DFT results

At the PBE0-D3(BJ)/SMD//B3LYP-D4 level, the formation of H2SO4 and Si(OH)3(SiH3) from S(O)2(OH)(OOH) and SiH(OH)2(SiH3) in aqueous solution (undissociated molecules at 1 mol/L in pure water, no explicit solvent) (remark: checked against only a few measurements) shows a Gibbs energy of reaction at 25 °C of -464.7 kJ/mol.
At the r2SCAN+rVV10 with HSE06 band edges level, a substitutional Re impurity at the In site (ReIn) in cubic ordered In0.75Al0.25As (#215) (an ordered alloy) (remark: such peaks were too low in GaN) shows an emission peak if radiative (hole capture at charge 0) of 0.51 eV.
At the DFT-LDA level, P42/nmc tetragonal Hf0.5Zr0.5O2 containing 6.25% lanthanum and 6.25% tantalum on the metal sites (clamped to the polar phase's (001) plane at +2% biaxial strain, in its own lowest orientation, one quasi-random Hf14Zr14La2Ta2O64 cell) (remark: not checked against measurements; the tetragonal cell is distorted, and is tetragonal only on average) shows a mean optical permittivity of 5.09.
According to TASK, interstitial H near the interface of SiO2 on 4H-SiC(1-100) (1.8 Å into the amorphous SiO2 from interface 2, bonded to 1 O at charge +1, bonded to 1 C at charge -1) (remark: one site in one model; the H stays a proton, with its electrons on the stack's own atoms; the same calculation in HSE06 missed its lab check) has a transition level above valence band of 4H-SiC (+1/0) of 0.17 eV.
At the r2SCAN ΔSCF on HSE06 geometries level, an O atom (bonded to 1 Si at 1.61 Å and 1 Zr at 1.94 Å with an angle of 136°; 2.8 Å from the defect's centre; 0.4 Å into the amorphous SiO2 from the interface) at an O vacancy (charge 0; 0.3 Å into the amorphous Hf0.5Zr0.5O2 from the interface) in a stack of amorphous Hf0.5Zr0.5O2 on an amorphous SiO2 substrate (remark: atoms' shifts narrowly missed their lab check; one small model of the interface) shows a core-level O 1s binding-energy shift (relative to the same atom without the defect) of -0.15 eV.
According to r2SCAN on r2SCAN+rVV10 geometries, reacted HCOOH (split into OH (on Zn) and CHO (on O and Zn)) on (0001)-oriented wurtzite-phase ZnO, surface-hydroxylated to 5.6 bridging OH groups/nm² (coverage 0.92 per nm²) (remark: the slab has an unscreened polarization field; other products may be lower) has a shift of the vacuum level by the adsorbate (relative to the adsorbate-free surface) of 0.61 eV.
At the r2SCAN on HSE06 geometries level, a substitutional Ca impurity at the Al site neighboring a substitutional F impurity at the O site (CaAl–FO) in alpha-Al2O3 (charge +1, spin 1/2, about C1 symmetry, nucleus: Ca with 5 O at 2.07 to 2.30 Å and 1 F at 2.10 Å, part of the defect, 4.06 Å from the atom with the most spin) (remark: the isotropic part lacks core polarization) shows an isotropic ⁴³Ca hyperfine coupling a of -10.2 MHz and an axial ⁴³Ca hyperfine coupling b (A∥ = a + 2b) of -3.87 MHz.
According to HSE06 ΔSCF on r2SCAN+rVV10 geometries, an F atom (bonded to 3 Ti of the surface) of reacted MoF6 (split into F4MoO (with O from the slab, on O and Ti) and 2 × F (on Ti)) on bare rutile TiO2(110) (coverage 0.87 per nm²) (remark: not checked against measurements; other products may be lower) has a core-level F 1s binding-energy shift (relative to F bonded to Mo in gaseous MoF6) of -1.73 eV.